First-principles data

Task: estimate the HSE06 hybrid DFT result for Ag<sub>7</sub>Au<sub>4</sub>Sb (#12).
Answer: theoretical band-gap energy (incl. SOC) 0.00 eV

Q: What does r2SCAN meta-GGA give for WRuZn (#129)?
A: The Im ε<sub>inter</sub> at ħω = 0.5 eV is 15, the Im ε<sub>inter</sub> at ħω = 0.75 eV is 22, the Im ε<sub>inter</sub> at ħω = 1 eV is 24, the Im ε<sub>inter</sub> at ħω = 1.25 eV is 31, the Im ε<sub>inter</sub> at ħω = 1.5 eV is 41 and the Im ε<sub>inter</sub> at ħω = 2 eV is 27.

Q: What does r2SCAN meta-GGA give for ZrIrP (P21/m)?
A: The Im ε<sub>inter</sub> at ħω = 0.5 eV is 32, the Im ε<sub>inter</sub> at ħω = 0.75 eV is 26, the Im ε<sub>inter</sub> at ħω = 1 eV is 21, the Im ε<sub>inter</sub> at ħω = 1.25 eV is 18, the Im ε<sub>inter</sub> at ħω = 1.5 eV is 18 and the Im ε<sub>inter</sub> at ħω = 2 eV is 24.

Q: What does r2SCAN meta-GGA give for Cu<sub>5</sub>AlP (#123)?
A: The Fermi-level density of states is 0.28 per eV per atom.